r2SCAN-D4//ωB97X-D3(BJ) predicts that the gas-phase dissociation RhF2(OH) → RhF(OH) + F (remark: not checked against measurements) has a bond dissociation energy D_0 of 3.53 eV. HSE06 + Boltzmann transport with a constant mean free path gives Y5Ge3C [P63/mcm] (r2SCAN structure) (remark: not checked against measurements) a Δρ⊥/ρ0 (orbital, averaged over three axes, Bλ = 100 T·nm) of 2.9 %, a Δρ⊥/ρ0 (orbital, averaged over three axes, Bλ = 1000 T·nm) of 75 %, a longitudinal orbital MR ratio [ρ(B) − ρ(0)]/ρ(0) at Bℓ = 100 T nm, three-axis mean of 1.6 % and a longitudinal orbital MR ratio [ρ(B) − ρ(0)]/ρ(0) at Bℓ = 1000 T nm, three-axis mean of 28 %.